## KScZr2O6 (Pmm2), at 12 GPa
r2SCAN results
remark: doubtful
hole mass (harmonic mean over directions): 2.327 m_e

## ordered MoSe0.25Te1.75 (P3m1), +1% uniaxial deformation along [1-100]
PBEsol results
hole mass (harmonic mean over directions): 1.438 m_e

## Zn3SeTe2 (P63mc)
GLLB-SC results
hole mass (harmonic mean over directions): 0.239 m_e

## gallium selenide (GaSe), free-standing 2D crystal
PW91 results
remark: doubtful
hole mass (harmonic mean over directions): 3.132 m_e

## TiSiN2O (Cc)
MS2 results
remark: doubtful
hole mass (harmonic mean over directions): 2.368 m_e

## Ag3AsSe3 (R3c)
PBEsol results
hole mass (harmonic mean over directions): 0.343 m_e

## Te2V2O9 (Fdd2), +3% biaxial strain in the (001) plane, other dimensions held
r2SCAN results
remark: doubtful
hole mass (harmonic mean over directions): 2.715 m_e

## ScGe2SbTe5 (P3m1), (0001) in-plane biaxial strain of -0.75%
LDA results
hole mass (harmonic mean over directions): 0.125 m_e

## KLaZr2O6 (I-42m)
LAK results
hole mass (harmonic mean over directions): 1.392 m_e

## Ca2Mg4SbBi3 (Cm)
PW91 results
hole mass (harmonic mean over directions): 0.129 m_e

## titanium dioxide (TiO2) (P42/nmc)
WC results
remark: doubtful
hole mass (harmonic mean over directions): 1.199 m_e
expt.: TiO2 (anatase, I41/amd): hole mass 0.8 m_e

## hexagonal boron nitride, (0001) in-plane biaxial strain of -1.5%
r2SCAN results
remark: doubtful
hole mass (harmonic mean over directions): 0.960 m_e

## ordered Sn0.25Si0.75O2 (C2/m)
r2SCAN results
hole mass (harmonic mean over directions): 1.337 m_e

## ordered Sn0.75Ge0.25O2 (Immm), (100) in-plane biaxial strain of +0.5%
TPSS results
hole mass (harmonic mean over directions): 1.391 m_e

## B2NP (R3m)
GFN1-xTB (tight binding) results
hole mass (harmonic mean over directions): 0.321 m_e
shear modulus (Hill average): 170.8 GPa
Young's modulus (Hill average): 404.6 GPa
elastic constant C11: 412.4 GPa
elastic constant C12: 83.89 GPa

## Pb2HfTiO6 (P4mm), +1% biaxial strain in the (001) plane
PBEsol results
hole mass (harmonic mean over directions): 0.532 m_e
energy relative to the unstrained cell: 1.982 meV/atom
mean in-plane stress, positive in tension: 2.512 GPa

## cubic barium titanate (Pm-3m)
PBEsol results
remark: doubtful
hole mass (harmonic mean over directions): 1.159 m_e

## BaPbO3 (Imma), +1% uniaxial strain along [100], other dimensions held
r2SCAN results
remark: doubtful
hole mass (harmonic mean over directions): 0.638 m_e

## double perovskite strontium magnesium tungstate (I4/m), (001) in-plane biaxial strain of -1.2%
LDA results
remark: doubtful
hole mass (harmonic mean over directions): 2.050 m_e

## beta-silicon nitride
PW91 results
hole mass (harmonic mean over directions): 1.001 m_e

## potassium hexafluorostannate (K2SnF6) (P-3)
PBEsol results
remark: doubtful
hole mass (harmonic mean over directions): 6.465 m_e

## MgCd3ZnTe5 (Cm)
LDA results
hole mass (harmonic mean over directions): 0.177 m_e

## ZnSe2O5 (C2/c), on the lattice of CdSe2O5
PBE+D3(BJ) results
hole mass (harmonic mean over directions): 2.841 m_e

## TiCoBi (F-43m)
mBJ results
hole mass (harmonic mean over directions): 0.671 m_e

## W3MoS7Te, free-standing 2D crystal, +2.4% in-plane biaxial strain
PW91 results
hole mass (harmonic mean over directions): 1.743 m_e

## Mg2Cd3STe4 (Cm), -1.6% uniaxial deformation along [010]
LDA results
remark: doubtful
hole mass (harmonic mean over directions): 0.528 m_e

## Li5PO (F-43m)
r2SCAN results
hole mass (harmonic mean over directions): 0.412 m_e

## arsenopyrite iron arsenic sulfide, (100) in-plane biaxial strain of +2%
LDA results
hole mass (harmonic mean over directions): 1.700 m_e

## calcium orthogermanate (Ca2GeO4) (P21/c)
r2SCAN results
remark: doubtful
hole mass (harmonic mean over directions): 7.433 m_e

## LaYSc2O6 (R32), at 8 GPa
PBE results
hole mass (harmonic mean over directions): 0.810 m_e

## Pb2ZrSnO6 (P4/mmm)
r2SCAN results
remark: doubtful
hole mass (harmonic mean over directions): 1.639 m_e

## ordered Zr0.25Ti0.75O2 (P2/m), +3% biaxial strain in (100), no Poisson relaxation
PBE results
hole mass (harmonic mean over directions): 2.431 m_e
energy relative to the unstrained cell: 28.55 meV/atom
mean in-plane stress, positive in tension: 13.15 GPa